Computed values

B4 ZnO, S_O-V_Zn pair, charge -1, spin 1/2, about Cs symmetry, nucleus: Zn with 4 O at 1.90 to 2.03 Å, 4.14 Å from the atom with the most spin, mean of 2 alike
functional: HSE06 hybrid DFT
remark: this charge is never the stable one; the isotropic part lacks core polarization
⁶⁷Zn isotropic hyperfine interaction A_iso: -3.91 MHz
axial hyperfine parameter b(⁶⁷Zn) (where A∥ = a + 2b): -0.32 MHz